First-principles data

Compound & Symmetry & Functional & Remark & Result \\
\hline
Cu2TeI5Br & P1 & rVV10 & - & G_Hill 8.07 GPa; E_VRH 21.23 GPa; highest Γ-point phonon frequency of the simulation cell 187.8 cm-1; formation energy referenced to the R-3 phases of Cu2TeBr6 and Cu2TeI6 2.487 meV/atom; Poisson's ratio from the Hill-averaged bulk and shear moduli 0.315 \\
Mg2CrSO8 & Amm2, #38 & DFT-PBEsol & - & G_Hill 45.53 GPa; E_VRH 111.4 GPa; highest Γ-point phonon frequency of the simulation cell 1153 cm-1; formation energy referenced to the Cmcm phases of MgCrO4 and MgSO4 8.023 meV/atom; Poisson's ratio from the Hill-averaged bulk and shear moduli 0.223; polycrystalline P-wave velocity 6.405 km s⁻¹ \\
FeNiZn2 & P4/mmm, #123 & SevenNet-0 (machine-learned potential) & doubtful: it relaxed to a cell whose proportions differ from the given one's by over 8% & G_Hill 43.26 GPa; E_VRH 117.2 GPa; C11 229.9 GPa; C12 104.8 GPa; C13 105.4 GPa; C33 147.8 GPa \\
Au2InGaO4 & Pnnm & DFT-PBEsol & - & G_Hill 44.96 GPa; E_VRH 122.8 GPa; Poisson's ratio from the Hill-averaged bulk and shear moduli 0.365; polycrystalline P-wave velocity 4.586 km s⁻¹; transverse elastic wave velocity in the polycrystal 2.111 km s⁻¹; Debye temperature from elastic wave velocities 299.5 K \\